DFT results

SrAl2TiO6 in R32 (under an applied pressure of 5 GPa) was studied in rigid-ion Morse (force field), where its atomic volume equals 10.3 Å^3/atom.